RPBE gives a Cu monomer at a close-packed step on Ag(100) an energy at the lower step edge relative to the terrace of -0.193 eV.